HNaO₄SiZn [No. 19] by r2SCAN => bulk modulus 73 GPa
HfLa₂O₇Tc [No. 20] by HSE06 => computed least direct gap 3.13 eV